DFT results

Formula & Case & Functional & Result \\
\hline
the product complex of the gas-phase abstraction InCl3 + GeH3 → InCl2 + GeH3Cl & doublet & ωB97X-D3(BJ) & r_In–Cl (bond cleaved in the reaction) 2.75 angstrom; Mayer bond index of the In-Cl bond that the reaction cleaves 0.29; Ge-Cl bond distance (bond that forms during the reaction) 2.21 angstrom; Mayer bond order for the germanium–chlorine bond established in the course of the reaction 0.82 \\
the gas-phase insertion InCl3 + SiHCl → In(SiHCl2)Cl2 & - & ωB97X-D3(BJ) & length of the first reactant's indium–chlorine bond undergoing reaction 2.28 angstrom; Mayer bond order of the reacting In-Cl bond in the first reactant 1.06; Hirshfeld atomic charge on indium in reactant 1 0.67 e \\